## Rb2Cd2F4BrCl (I4mm)
r2SCAN+D4 results
lowest zone-center optical phonon frequency (negative if imaginary): 58.62 cm⁻¹
mean clamped-ion dielectric constant: 2.455
isotropically averaged refractive index n(λ → ∞): 1.567
refractive index difference ne − no: 0.054

## Y2AgCu3 (P4mm, #99)
PET-OMat-S (machine-learned potential) results
modulus of rigidity (Hill average): 25.91 GPa
Hill-averaged Young's modulus: 70.19 GPa
elastic tensor component C11: 102.3 GPa
elastic tensor component C12: 63.74 GPa
elastic tensor component C13: 68.76 GPa
elastic tensor component C33: 121.2 GPa

## PbS2 (P63mc, #186)
rev-vdW-DF2 results
remark: doubtful: it relaxed to a cell whose proportions differ from the given one's by over 8%
cell volume per atom: 23.7 Å³ per atom

## ordered Sn0.25Si0.75 (P-3m1, #164), cell parameters taken from GeSi3
SCAN results
DOS near EF (about ±0.2 eV): 0.083 states/eV per atom

## Sc3Rh3Ge2Si (P-62m, #189)
MACE-MPA-0 (machine-learned potential) results
formation energy from the elements: -1.08 eV per atom

## Cs2CaMgAs2 (P-4m2)
BLYP results
calculated Eg: 0.97 eV

## TiIrRhCu (Pmmm, #47)
r2SCAN results
e-ph coupling constant: 0.450
300 K electron mean free path: 3.738 nm

## WNbSiN (Pmm2, #25)
PET-MAD-S 1.6 (machine-learned potential) results
cell volume per atom: 13.3 Å³ per atom

## CaHgCl2 (R-3m, #166)
PBEsol results
lowest zone-center optical phonon frequency (negative if imaginary): 13.75 cm⁻¹
mean clamped-ion dielectric constant: 3.322
isotropically averaged refractive index n(λ → ∞): 1.823
refractive index difference ne − no: -0.150

## ZrTiTa2Si2 (P4mm, #99)
PET-MAD-S 1.6 (machine-learned potential) results
remark: doubtful: the cell is unstable against strain in DFT
elastic tensor component C11: 162.3 GPa
elastic tensor component C12: 190.1 GPa
elastic tensor component C13: 70.69 GPa
elastic tensor component C33: 328.8 GPa
elastic tensor component C44: 70.35 GPa

## Cr3Si (Pm-3n, #223), -3.6% biaxial strain in (110), no Poisson relaxation
LDA results
DOS near EF (about ±0.2 eV): 0.579 states/eV per atom
total energy per atom referenced to zero strain: 66.46 meV per atom
average in-plane normal stress (+ tensile, − compressive): -29.35 GPa

## Ru2Cu (P-6m2, #187), cell parameters taken from Ru2Rh
PBEsol+SOC results
DOS near EF (about ±0.2 eV): 0.861 states/eV per atom
largest local spin magnetic moment μ_spin: 0.464 μ_B
maximum magnitude of the site-projected orbital moment: 0.015 μ_B